macedonite (PbTiO₃), Taᵢ, atoms exchanged with reservoirs of the pure elements by rev-vdW-DF2 with HSE06 band edges (remark: a lower state may be missing; an unsure finite-size correction; the guest may have taken a host atom's site; not checked against measurements) -> formation energy with the Fermi level at midgap -0.66 eV, favoured charge state with the Fermi energy at the middle of the band gap 5 e
CO/θ-CuAl₂(001) (Al-terminated) by detailed balance with unit sticking on optB88-vdW//rev-vdW-DF2 (remark: the same calculation in rev-vdW-DF2 missed its lab check on binding energies) -> log10(k_des/s⁻¹) at 200 °C 7.9, log10(k_des/s⁻¹) at 300 °C 9.5, log10(k_des/s⁻¹) at 400 °C 10.5
the third transition state in the aqueous cleavage of the Si-Ge bond of Si(OSiH3)3-GeH3 (a cluster model of SiGe under its native oxide) by HF2⁻, 3 further explicit waters, etchant at 1 mol/L, associative path; at this point: 2 H transfers by B3LYP-D4/C-PCM -> Si-Ge bond distance (bond to the leaving group) 4.305 Å, abs(ν_imag) 944 cm^-1
amorphous SiO₂ with an OH coverage of 4.1 nm⁻², etch step (*O)2SiF2 + HF(g) → (*O)SiF3 + *OH (HF breaking the Si-O back bond, with a neighbouring group of the surface as the proton's relay; once the site has reacted with 1 HF), initial first coordination shell of one Si: F at 1.57, 1.57 Å and O at 1.61, 1.61 Å, in-plane cell area 1.45 nm² by RPBE//r2SCAN+rVV10 (remark: not checked against measurements; one patch of a glass that a learned potential made; one site of one small amorphous model; the surface is metastable, as it has a lower form) -> reactant adsorption energy before reaction (negative means binding) -0.40 eV, reaction energy from the separated reactants to the product -0.39 eV
alpha-Al₂O₃, S_{O}, charge 0, atom: O with 4 Al at 1.80 to 2.04 Å, 3.8 Å from the defect by PBEsol ΔSCF on r2SCAN geometries (remark: such values missed their lab check) -> ΔBE(O 1s) vs. defect-free bulk 0.32 eV
perovskite LaAlO3, (110) film at +2% biaxial strain, space group C2/c, pseudocubic axes a ≤ b, single domain at 0 K and fixed strain by DFT-LDA (remark: not checked against measurements) -> average total (electronic + ionic) dielectric constant 27.8, static relative permittivity along the film normal 25.5, static dielectric constant ε0 in the a direction 26.5, static dielectric constant along b 26.6, c-axis static dielectric constant 30.2
gaseous Si(OH)(OtBu)3, name: tris(tert-butoxy)(hydroxy)silane by binary-encounter-Bethe (BEB) theory on Hartree-Fock orbitals with an ωB97M-V threshold (remark: not checked against measurements) -> total electron impact ionisation cross-section at 10 eV 0.0259 Å², total electron impact ionisation cross-section at 12 eV 0.266 Å², total electron impact ionisation cross-section at 15 eV 2.39 Å², total electron impact ionisation cross-section at 20 eV 10.3 Å², total electron impact ionisation cross-section at 30 eV 23.3 Å², total electron impact ionisation cross-section at 50 eV 35.2 Å²
amorphous Ta₂O₅ with 4.7 OH/nm², reaction RuCpEt(CO)2 → Ru(C5H5)Et(CO)* + CO (RuCpEt(CO)2 = dicarbonyl(cyclopentadienyl)(ethyl)ruthenium), 1.27 nm² periodic slab, gas held at 10 Pa by transition-state theory on rev-vdW-DF2//r2SCAN+rVV10 (remark: this method missed its lab check on sticking probabilities; one patch of a glass that a learned potential made; the saddle may be that of another motion; the slab has a lower form; with estimated vibrations) -> common logarithm of the forward reaction rate coefficient (per second, from the adsorbed state) at 250 °C -8.7
Si₂N₂O in #36, P_{Si}–Hᵢ, charge -2, atom: P with 2 N at 1.78 to 1.82 Å and 1 Si at 2.28 Å, part of the defect by PBEsol ΔSCF on r2SCAN geometries (remark: such values missed their lab check, which had only other elements) -> P 2p core-level shift with respect to P_Si in the +1 charge state -6.85 eV
4H-SiC, Be_{C}, at the k site of C, total magnetic moment 3 μ_B for q = +1 and 2 μ_B for q = 0 by DD-r2SCAN (remark: one charge is never the lowest (negative U); the same atoms are lower as another defect; the spin is unsure) -> mass-weighted displacement ΔQ between charge states +1 and 0 1.17 amu^½ Å, maximum ionic displacement between the +1 and 0 charge states 0.13 Å
the gas-phase oxidative addition Pt(CH3)2(cod) + SiH2Cl2 → PtH(SiHCl2)(CH3)2(cod), cod: 1,5-cyclooctadiene by ωB97M-V//ωB97X-D3(BJ) -> Eckart tunneling correction factor for the highest transition state at 100 °C 1, Eckart tunneling correction factor for the highest transition state at 200 °C 1, Eckart tunneling correction factor for the highest transition state at 300 °C 1, Eckart tunneling correction factor for the highest transition state at 400 °C 1
antipolar Pbca phase of ZrO₂ with Nd substituted on 18.8% of the cation sites and 4.69% of the O sites vacant for charge compensation, relaxed lattice parameters and positions (zero stress), one Zr₂₆Nd₆O₆₁ SQS, no configurational averaging by HSE06 on r2SCAN+rVV10 geometries (remark: not checked against measurements) -> energy difference from the monoclinic phase, E − E_monoclinic 14.8 meV per formula unit
CH₂CH(ads) → CH₂C(ads) + H(ads) on tetragonal MoSi₂(110) (Mo/Si termination) by RPBE//rev-vdW-DF2 (remark: not checked against measurements) -> reaction energy E_rxn, non-interacting separate adsorbates -0.19 eV
layered hexagonal (held flat) GaN with La on 8.33% of the cation sites, clamped to the wurtzite phase's (0001) plane at +1% biaxial strain, one quasi-random Ga44La4N48 cell by r2SCAN+rVV10 (remark: not checked against measurements) -> energy relative to the wurtzite film 470.6 meV per formula unit
gas-phase ligand-exchange reaction SnCl₂ + Si₂H₆ → SnHCl + SiH₃SiH₂Cl by transition-state theory with Eckart tunneling on PW6B95-D3(BJ)//ωB97X-D3(BJ) (remark: not checked against measurements) -> log10 k_HPL at 100 °C (k in cm³/molecule/s) -24.1, log10 k_HPL at 200 °C (k in cm³/molecule/s) -22.1, log10 k_HPL at 300 °C (k in cm³/molecule/s) -20.7, log10 k_HPL at 400 °C (k in cm³/molecule/s) -19.7
wurtzite GaN in P63mc, F on N's site next to P on N's site, charge 0 by r2SCAN meta-GGA -> q_Bader(Ga) for one atom 1.8 Å from the defect center 0.91 e, q_Bader(Ga) averaged over 2 atoms 2.5 Å from the defect center 1.67 e, q_Bader(N) for one atom 2.6 Å from the defect center -1.60 e, q_Bader(Ga) averaged over 2 atoms 2.7 Å from the defect center 1.44 e, q_Bader(Ga) for one atom 3.0 Å from the defect center 1.63 e, q_Bader(N) averaged over 2 atoms 3.2 Å from the defect center -1.60 e
InGaZnO₄ (amorphous, low density, 5.24 g/cm³), O atom (bonded to 1 Ga and 2 Zn at 1.84 to 1.90 Å), defect-free, melt-quenched sample 5 by r2SCAN with semicore states (remark: such values missed their lab check; a learned potential made the glass) -> ¹⁷O QCC (C_Q) 4.73 MHz
CaAuBi in #186, geometry optimized at the r²SCAN level by PBEsol + Boltzmann transport with a constant mean free path (remark: the same calculation in r2SCAN missed its lab check; without dispersion, so weakly bound layers or chains may lie too far apart; the mean Hall coefficient's sign depends on the scattering that is assumed; so anisotropic that a polycrystal's value can lie far from the mean) -> ordinary Hall effect (OHE) coefficient in a weak a-axis magnetic field at 295 K (negative for electrons) -60.7 ×10⁻¹⁰ m³/C, ordinary part of the weak-field Hall coefficient at 295 K for H//c (RH < 0 if electron-like) -44.0 ×10⁻¹⁰ m³/C, ordinary RH at 295 K (low-field limit, directional average, negative if electron-like) -55.1 ×10⁻¹⁰ m³/C
rutile TiO2, (001) film strained 50% of the way to the lattice of RhO2, space group P42/mnm by GGA-PBEsol (remark: not checked against measurements) -> computed band gap 1.85 eV
gaseous GaEt2Cl, name: chlorodiethylgallium by ωB97X-D3(BJ) -> centre-to-ligand Ga–C distance 1.960 Å, R_Ga–Cl 2.171 Å, θ(C–Ga–C) 131 °, carbon–gallium–chlorine angle 114 °
β-ZrF₄(100) slab with one ZrF₄ unit added, reaction Zr* + 4 F* + Zn(C2H5)2(g) → ZrF3(C2H5)(g) + ZnF(C2H5)(g) at the added Zr atom (originally bonded to 6 F), A = 1.54 nm² per surface cell by rev-vdW-DF2//r2SCAN+rVV10 (remark: r2SCAN+rVV10 missed its lab check on which materials etch) -> net reaction energy per atom removed 2.45 eV
nickeline (NiAs) in #194 by r2SCAN meta-GGA (remark: not checked against measurements; the lattice has imaginary phonons at 295 K in one or more functionals) -> Sharvin conductance per unit area through the (0001) plane 0.994 ×10¹⁵ S/m², Sharvin conductance per unit area through the (101̄0) plane 0.856 ×10¹⁵ S/m², Sharvin conductance per unit area through the (112̄0) plane 0.883 ×10¹⁵ S/m², Sharvin conductance per unit area through the (101̄1) plane 0.877 ×10¹⁵ S/m², average Sharvin conductance per unit area over all plane orientations 0.883 ×10¹⁵ S/m²
ZnSe in #216, sulfur on a selenium site at a coherent twin boundary (CTB) on (111), rotational twin, charge state 0 by PBEsol on r2SCAN geometries (remark: not checked against measurements) -> segregation energy at the site closest to the fault plane (negative = bound) 0.001 eV, ΔE_seg (most favorable site near the fault, negative = segregation favored) 0.000 eV
H-covered Si(001)-2×1 with unrebonded SB steps, reaction Si2H6(g) + H* → Si2H5* + H2(g) (exchange with a surface group; the molecule's Si atom gives one of its own H atoms to the leaving group, and takes the surface's) at a surface Si atom at a step's edge, 4.73 nm² cell by ωB97M-V//r2SCAN+rVV10 (remark: not checked against measurements) -> reactant adsorption energy (negative if bound) -0.42 eV, reaction energy from separated reactants to separated products -0.13 eV, E_rxn with the gaseous product still adsorbed, relative to the separated reactants -0.16 eV, E_des (product) 0.04 eV
a-In–Ga–Zn–O with cation ratio In:Ga:Zn = 1:2:1, O atom (bonded to 2 Ga and 1 Zn at 1.84 to 1.99 Å), defect-free, melt-quenched sample 1 by LAK on r2SCAN geometries (remark: such values missed their lab check; a learned potential made the glass) -> ¹⁷O QCC (C_Q) 4.83 MHz
gas-phase reaction GeCl3(OtBu) → GeCl2(OtBu) + Cl by ωB97M-V//PBE0-D3(BJ) -> ΔH_diss(298 K) of the bond 376.4 kJ mol⁻¹, Gibbs energy change on reaction at 298 K and 1 bar 333 kJ mol⁻¹, Gibbs energy change on reaction at 500 K and 1 bar 304 kJ mol⁻¹, Gibbs energy change on reaction at 700 K and 1 bar 275 kJ mol⁻¹
gas-phase reaction GaBr3 + H2S → GaBr2(SH) + HBr by r2SCAN-D4//PBE0-D3(BJ) (remark: not checked against measurements) -> molar enthalpy of reaction, Δ_rH_m, at 298 K 26.9 kJ mol⁻¹
atomic fluorine adsorbed on rhodium (111) with oxygen preadsorbed at 11.9 atoms/nm², lateral cell area: 1.01 nm² by rev-vdW-DF2 -> q_ads (Bader) -0.53 e, Δφ on adsorption 0.27 eV, ω_max of the adsorbate (harmonic) 498 cm^-1
wurtzite AlN with Sr on 4.17% of the cation sites and Ge on 4.17% of the cation sites, stress-free, one quasi-random Al44Sr2Ge2N48 cell, single domain by DFT-LDA (remark: not checked against measurements) -> e33 piezoelectric coefficient 1.61 C/m2, e31 piezoelectric coefficient -0.57 C/m2, e15 piezoelectric coefficient -0.41 C/m2, thin-film piezoelectric stress constant e31,f (clamped) -1.09 C/m2
uptake of one C₂H₂O₄ molecule by [Sn(OH)₄(H₂O)₂](aq) to produce [Sn(C₂O₄)(OH)₂(H₂O)₂](aq) with loss of 2 H₂O, ligand, in any protonation state: oxalate by PBE0-D3(BJ)/SMD//B3LYP-D4 with 12 explicit outer waters (remark: not checked against measurements, and ωB97M-V/SMD's mean absolute error on binding constants is 1.8 log units) -> log K at 25 °C 8.2
gas-phase reaction AlH3(NH3) → AlH3 + NH3 by a collision-limit estimate on r2SCAN-D4//PBE0-D3(BJ) (remark: not checked against measurements) -> log₁₀ of the upper-bound high-pressure-limit rate coefficient in s⁻¹ at 200 °C 3.6, log₁₀ of the upper-bound high-pressure-limit rate coefficient in s⁻¹ at 300 °C 5.9, log₁₀ of the upper-bound high-pressure-limit rate coefficient in s⁻¹ at 400 °C 7.4
gas-phase dissociative ionization e⁻ + GaH(NMe2) → GaH⁺ + NMe2 + 2 e⁻ by B2GP-PLYP-D3(BJ)//ωB97X-D3(BJ) (remark: not checked against measurements) -> thermochemical onset at 0 K 10.09 eV